Within LAK on r2SCAN geometries, an O atom (bonded to 2 In, 1 Ga and 1 Zn; to 2 In and 1 Ga without the defect; 2.05 Å from the defect) at an O vacancy holding one H (charge -1; as H on metal; the missing O was bonded to 1 In, 1 Ga and 1 Zn; nearest metals Zn at 1.5 Å, Ga at 2.0 Å, In at 2.8 Å, In at 3.2 Å and Ga at 3.3 Å) in non-crystalline InGaZnO4 formed by cooling at 270 kelvin per picosecond (remark: such values missed their lab check; a learned potential made the glass; it may ionize in a larger cell; metals trap two of the electrons, and in HSE06 such forms are almost never as stable as charge +1) is found to have a ¹⁷O quadrupole coupling constant (C_Q) of 2.89 MHz.